First-principles data

When CdHgZn₃Te₅ (Cm, #8) is calculated with PBEsol (remark: without LO-TO splitting), the maximum zone-center phonon frequency (no LO-TO splitting) is 184 cm-1.

We ran HSE06 on the (100) surface of MnAuZn2 (I-4m2) (8.0 Å film) and found that its work function Φ is 4.2 eV.